When Ti3 W1 in Fm-3m, No. 225 is calculated with r2SCAN meta-GGA, the largest local moment is 0.98 μB, the μ_0M_s is 0.38 T, the abs(P(E_F)) is 16 % and the energetic preference for ferromagnetism over the lowest-lying alternative ordering is 35 meV per magnetic atom.